Computed values

BiSbTe3 (P2/m), Ag on Sb's site, an ordered alloy / HSE06 / nearest-neighbour Ag–Te distance, charge state -2: 2.76 Å / off-center displacement of Ag (charge state -2): 1.03 Å